Computed values

crystal & space group & system & functional & remark & result & lab value \\
\hline
silicon mononitride (SiN) & Pbca, no. 61 & - & r2SCANh & - & ε(0) 8 & - \\
LuS$_2$ (lutetium sulfide) & P4/nmm, no. 129 & - & r2SCAN+rVV10 & - & E$_f$ -1.9 eV/atom & - \\
Na$_2$Mg$_3$F$_8$ (sodium magnesium fluoride) & C2/m, no. 12 & - & HSE06 & - & theoretical smallest direct band-gap energy E$_g$,dir 9.25 eV & - \\
AuCu3-type YIn$_3$ & Pm-3m, no. 221 & - & Meep, on r2SCAN & - & ER of the wire-grid polarizer (WGP) at 365 nm 24.2 dB; transmission of the wire grid at 365 nm 69 % & - \\
ScOs2B & Cmcm & - & r2SCAN & - & V/N 13 Å³ per atom & - \\
ZrSb$_4$O$_8$ & P-4b2, no. 117 & - & HSE06 & - & theoretical smallest direct band-gap energy E$_g$,dir 3.80 eV & - \\
TiSn$_3$Ge$_4$O$_{16}$ & P2, no. 3 & - & r2SCAN & - & E$_f$ -2.0 eV/atom & - \\
Tb4YN3 & R-3m & - & r2SCAN & 4f moments left out & total magnetic moment per atom 0.0 Bohr magnetons per atom & - \\
K2ThCl6 & P-62m & - & r2SCAN+rVV10 & - & E$_f$ -2.5 eV/atom & - \\
Ac$_3$NbO$_7$ (actinium niobium oxide) & Cmm2, no. 35 & (110) slab & r2SCAN & - & surface energy σ 0.9 J m-2 & - \\
Bi2Sn2O7 & P212121 & (112) surface & r2SCAN & may be polar & surface energy σ 1.2 J m-2 & - \\
orthoferrite SmFeO3 & Pnma & - & r2SCAN+U & 4f moments left out & total magnetic moment per atom 0.0 Bohr magnetons per atom & saturation moment per atom = 0.0082 μB (orthoferrite, in a saturating field, weak ferromagnetic moment of canted antiferromagnet) \\